Computed values

According to DFT (r2SCAN), RaAl(BO3)F2 (P-62c) has a shear modulus of 39 GPa and a modulus of elasticity of 101 GPa.